Computed values

When tetragonal Ga4In3PtSr2 (space group P-4m2, no. 115) is calculated with DFT (PBEsol) (remark: doubtful), the mean density of states in a window of roughly ±0.2 eV centred on E_F is 0.340 states/eV per atom. When tetragonal AlCo2Ir2Ti2Zn (space group P-4m2, no. 115) is calculated with MS0, the mean density of states in a window of roughly ±0.2 eV centred on E_F is 0.303 states/eV per atom, the degree of spin polarisation around E_F is 71.82 % and the maximum spin magnetic moment on a single atom is 1.192 μB. When tetragonal CRuY2Zn (space group P4/mmm, no. 123) (+2% biaxial strain in the (100) plane, other dimensions held) is calculated with DFT (PBEsol), the mean density of states in a window of roughly ±0.2 eV centred on E_F is 0.323 states/eV per atom, the strain-induced change in total energy is 15.87 meV per atom and the average in-plane stress (tensile positive) is 6.558 GPa. When hexagonal Ir7Pd2 (space group P-62m, no. 189) (on the lattice of Ni7Pd2) is calculated with MGGAC, the mean density of states in a window of roughly ±0.2 eV centred on E_F is 0.964 states/eV per atom. We ran DFT-LDA on cubic Ni3Ta (space group Pm-3m, no. 221) and found that its mean density of states in a window of roughly ±0.2 eV centred on E_F is 1.999 states/eV per atom and its average electron speed at the Fermi level is 1.388 10⁵ m/s. When tetragonal Sc5SiTe4 (space group I4/m, no. 87) (+4.5% biaxial strain in the (001) plane) is calculated with DFT-LDA, the mean density of states in a window of roughly ±0.2 eV centred on E_F is 0.651 states/eV per atom. We ran vdW-DF2 on orthorhombic AlBiSe (space group Cmc2_1, no. 36) and found that its mean density of states in a window of roughly ±0.2 eV centred on E_F is 0.161 states/eV per atom. We ran HSE06 hybrid DFT on tetragonal BV2 (space group I4/mcm, no. 140) and found that its mean density of states in a window of roughly ±0.2 eV centred on E_F is 0.392 states/eV per atom. When orthorhombic Cd3Ti5 (space group Cmmm, no. 65) is calculated with DFT-LDA, the mean density of states in a window of roughly ±0.2 eV centred on E_F is 1.236 states/eV per atom. When cubic CoCr2Ge (space group F-43m, no. 216) is calculated with DFT-LDA (remark: doubtful), the mean density of states in a window of roughly ±0.2 eV centred on E_F is 1.023 states/eV per atom, the average electron speed at the Fermi level is 1.536 10⁵ m/s, the degree of spin polarisation around E_F is 76.27 % and the maximum spin magnetic moment on a single atom is 1.144 μB. When tetragonal BaO6PbTa2 (space group P4/mmm, no. 123) (+1% biaxial strain in the (001) plane) is calculated with v2-sregTM, the mean density of states in a window of roughly ±0.2 eV centred on E_F is 0.347 states/eV per atom. We ran AM05 on monoclinic Hf3Ni4Zn2 (space group C2/m, no. 12) and found that its mean density of states in a window of roughly ±0.2 eV centred on E_F is 0.679 states/eV per atom. When orthorhombic Ag3Pt5 (space group Amm2, no. 38) (+1% biaxial strain in the (001) plane, other dimensions held) is calculated with r2SCAN meta-GGA, the mean density of states in a window of roughly ±0.2 eV centred on E_F is 0.774 states/eV per atom, the strain-induced change in total energy is 4.360 meV per atom and the average in-plane stress (tensile positive) is 4.238 GPa. When CaMnO2 (space group P4/mmm) is calculated with r²SCAN-L (remark: not the ground state), the mean density of states in a window of roughly ±0.2 eV centred on E_F is 0.234 states/eV per atom, the average electron speed at the Fermi level is 3.352 10⁵ m/s, the degree of spin polarisation around E_F is -25.54 % and the maximum spin magnetic moment on a single atom is 3.230 μB. We ran r2SCAN meta-GGA on In2Au2Sn3 (space group I4/mmm) (+1% uniaxial strain along [010]) and found that its mean density of states in a window of roughly ±0.2 eV centred on E_F is 0.394 states/eV per atom. We ran DFT (PBEsol) on rhombohedral Fe3Si2 (space group R-3m, no. 166) (-0.75% biaxial strain in the (0001) plane) and found that its mean density of states in a window of roughly ±0.2 eV centred on E_F is 0.721 states/eV per atom, its degree of spin polarisation around E_F is -51.30 %, its maximum spin magnetic moment on a single atom is 1.572 μB and its average in-plane stress (tensile positive) is -3.824 GPa. When orthorhombic B3Cr2 (space group Cmcm, no. 63) (-0.5% uniaxial strain along [010]) is calculated with r2SCAN meta-GGA, the mean density of states in a window of roughly ±0.2 eV centred on E_F is 0.592 states/eV per atom, the strain-induced change in total energy is 0.398 meV per atom and the σ (uniaxial, tension positive) is -2.883 GPa. When Lu3HfN4 (space group Cmmm) (on the lattice of Y3HfN4) is calculated with MS-PBEl, the mean density of states in a window of roughly ±0.2 eV centred on E_F is 0.137 states/eV per atom. We ran mTASK on trigonal Nb3S5Te (space group P31m, no. 157) (on the lattice of Zr3TeS5) and found that its mean density of states in a window of roughly ±0.2 eV centred on E_F is 0.787 states/eV per atom. When tetragonal Rh4Y3Zr (space group P4/mmm, no. 123) (+2% biaxial strain in the (001) plane) is calculated with r2SCAN meta-GGA, the mean density of states in a window of roughly ±0.2 eV centred on E_F is 0.579 states/eV per atom and the average in-plane stress (tensile positive) is 3.214 GPa. When cubic Ba4Pt (space group Pm-3m, no. 221) is calculated with HISS, the mean density of states in a window of roughly ±0.2 eV centred on E_F is 0.747 states/eV per atom, the polycrystalline shear modulus in the Voigt-Reuss-Hill approximation is 10.22 GPa, the Young's modulus (Voigt–Reuss–Hill average) is 25.54 GPa, the C11 is 30.19 GPa, the C12 is 10.35 GPa and the C44 is 10.43 GPa. We ran HSE06 hybrid DFT on ZrIrAl (space group P-62m) and found that its mean density of states in a window of roughly ±0.2 eV centred on E_F is 0.427 states/eV per atom. We ran mBEEF on orthorhombic AsP3Pd2Sr (space group Imm2, no. 44) (+1.6% biaxial strain in the (010) plane, other dimensions held) and found that its mean density of states in a window of roughly ±0.2 eV centred on E_F is 0.216 states/eV per atom, its strain-induced change in total energy is 6.446 meV per atom and its average in-plane stress (tensile positive) is 3.205 GPa. When trigonal Cr2N4NbW (space group P3m1, no. 156) (+1.6% biaxial strain in the (0001) plane, other dimensions held) is calculated with r2SCAN meta-GGA, the mean density of states in a window of roughly ±0.2 eV centred on E_F is 0.380 states/eV per atom and the average in-plane stress (tensile positive) is 9.530 GPa. When iridium (-3% biaxial strain in the (110) plane) is calculated with DFT-LDA, the mean density of states in a window of roughly ±0.2 eV centred on E_F is 0.833 states/eV per atom, the average electron speed at the Fermi level is 8.415 10⁵ m/s, the strain-induced change in total energy is 72.48 meV per atom and the average in-plane stress (tensile positive) is -28.74 GPa. When orthorhombic Mg3Te4Y (space group Cmmm, no. 65) is calculated with SCAN, the mean density of states in a window of roughly ±0.2 eV centred on E_F is 0.359 states/eV per atom. We ran mTASK on orthorhombic Co3Fe2Ir2Pt (space group Pmmm, no. 47) (on the lattice of Fe2PtPd3Ir2) and found that its mean density of states in a window of roughly ±0.2 eV centred on E_F is 0.547 states/eV per atom, its degree of spin polarisation around E_F is -50.13 % and its maximum spin magnetic moment on a single atom is 3.515 μB. We ran DFT (PBEsol) on tetragonal Ag3Pt2 (space group I4/mmm, no. 139) (on the lattice of Pt2Pd3) and found that its mean density of states in a window of roughly ±0.2 eV centred on E_F is 0.448 states/eV per atom, its polycrystalline shear modulus in the Voigt-Reuss-Hill approximation is 70.60 GPa, its Young's modulus (Voigt–Reuss–Hill average) is 194.3 GPa, its C11 is 372.2 GPa, its C12 is 176.8 GPa and its C13 is 238.0 GPa. We ran AM05 on tetragonal MnNbO6Sr2 (space group I4/m, no. 87) and found that its mean density of states in a window of roughly ±0.2 eV centred on E_F is 0.099 states/eV per atom, its degree of spin polarisation around E_F is 87.57 % and its maximum spin magnetic moment on a single atom is 3.089 μB. When monoclinic Se4SnW (space group C2/m, no. 12) is calculated with rVV10, the mean density of states in a window of roughly ±0.2 eV centred on E_F is 0.420 states/eV per atom. We ran DFT (PBEsol) on Cd2ZnTe3 (space group Immm) and found that its mean density of states in a window of roughly ±0.2 eV centred on E_F is 0.487 states/eV per atom. We ran DFT (PBEsol) on monoclinic Ni3Pb4 (space group C2/m, no. 12) (on the lattice of Ni3Sn4) and found that its mean density of states in a window of roughly ±0.2 eV centred on E_F is 0.460 states/eV per atom.